Simulation summary

We ran DFT-PBEsol on the (101̄1) surface plane of Cu₃Ir₂ in R3̄m (film 4.6 angstroms in thickness) and found that its specific surface energy is 2.46 J/m2.

When the (010) surface plane of ordered In₀.₅Ga₀.₅P₀.₅As₀.₅ in Pmm2 (film 18.3 angstroms in thickness) is calculated with DFT (LDA) (remark: doubtful: it includes the strain energy of another functional's geometry), the specific surface energy is 0.80 J/m2.

We ran r²SCAN+SOC on the (100) surface plane of RhV₇ in I4/mmm (film 10.4 angstroms in thickness) (remark: doubtful: it includes the strain energy of another functional's geometry) and found that its specific surface energy is 2.81 J/m2.

We ran DFT-PBEsol on the (010) surface plane of W₂SrO₆ in C2/m (film 8.8 angstroms in thickness) and found that its specific surface energy is 0.99 J/m2.

We ran DFT (r2SCAN) on the (010) surface of Au2Zn3 in Fdd2 (13.2 Å film) and found that its specific surface energy is 0.96 J/m2.

We ran hybrid DFT (HSE06) on the (11-20) surface of BaIrPdO6 in P312 (10.5 Å film) (remark: doubtful: it includes the strain energy of another functional's geometry) and found that its specific surface energy is 1.07 J/m2.

When the (110) surface plane of ordered In₀.₆Ga₀.₄Te in I4/mmm (film 12.1 angstroms in thickness) is calculated with DFT (LDA) (remark: doubtful: it includes the strain energy of another functional's geometry), the specific surface energy is 0.35 J/m2.

We ran hybrid DFT (HSE06) on the (110) surface plane of In₅AgMg₄ in P4/mmm (film 6.8 angstroms in thickness) (remark: doubtful: it includes the strain energy of another functional's geometry) and found that its specific surface energy is 0.63 J/m2.

When the (001) surface plane of NiMnP in P4/nmm (film 11.6 angstroms in thickness) is calculated with hybrid DFT (HSE06) (remark: doubtful: it includes the strain energy of another functional's geometry), the specific surface energy is 0.95 J/m2.

We ran r²SCAN+SOC on the (010) surface plane of SnBa₅S₆ in C2/m (film 6.6 angstroms in thickness) (remark: doubtful: it includes the strain energy of another functional's geometry) and found that its specific surface energy is 0.76 J/m2.

We ran N12 on the (100) surface plane of ordered In₀.₂Ga₀.₈As₀.₈Sb₀.₂ in Imm2 (film 4.1 angstroms in thickness) (remark: doubtful: it includes the strain energy of another functional's geometry) and found that its specific surface energy is 0.39 J/m2.

We ran PET-MAD-S 1.6 (machine-learned potential) on the (100) surface plane of ordered Cd₀.₅Hg₀.₅S in Pna2₁ (film 14.3 angstroms in thickness) and found that its specific surface energy is 0.31 J/m2.

When the (110) surface plane of AgCaBa₄ in P4/mmm (film 5.8 angstroms in thickness) is calculated with WC (remark: doubtful: it includes the strain energy of another functional's geometry), the specific surface energy is 0.55 J/m2.

When the (001) surface plane of L-Mg₂NF (film 7.5 angstroms in thickness) is calculated with WC (remark: doubtful: it includes the strain energy of another functional's geometry), the specific surface energy is 0.90 J/m2.

When the (110) surface of BaSn2Te3 in Pmc21 (4.1 Å film) is calculated with DFT-PBEsol, the specific surface energy is 0.29 J/m2.

We ran DFT (r2SCAN) on the (100) surface plane of NbY₄N₅ in I4 (film 11.2 angstroms in thickness) and found that its specific surface energy is 1.66 J/m2.

When the (11-20) surface of CoCuSn4 in R-3m (6.6 Å film) is calculated with hybrid DFT (HSE06) (remark: doubtful: it includes the strain energy of another functional's geometry), the specific surface energy is 0.77 J/m2.

When the (100) surface plane of CuRbO₂ in Cmcm (film 9.7 angstroms in thickness) is calculated with SevenNet-l3i5 (machine-learned potential), the specific surface energy is 0.20 J/m2.

When the (110) surface plane of CuNi₃Fe₂ in P4/mmm (film 5.3 angstroms in thickness) is calculated with DFT (r2SCAN), the specific surface energy is 2.38 J/m2.

We ran SG4 on the (100) surface plane of TaTi in P4/nmm (film 8.2 angstroms in thickness) and found that its specific surface energy is 2.22 J/m2.

When the (010) surface plane of Ga₅Co₆Hf in Cmmm (film 6.1 angstroms in thickness) is calculated with DFT-PBEsol, the specific surface energy is 1.83 J/m2.

We ran DFT (r2SCAN) on the (010) surface of Ba5ZnIn2 in Pbam (7.1 Å film) and found that its specific surface energy is 0.34 J/m2.

We ran DFT (r2SCAN) on the (110) surface of Tl2RuCl2Br4 in C2/m (5.7 Å film) and found that its specific surface energy is 0.07 J/m2.

We ran EAM (force field) on the (11-20) surface of Co4PtNi2 in R3m (6.4 Å film) and found that its specific surface energy is 2.28 J/m2.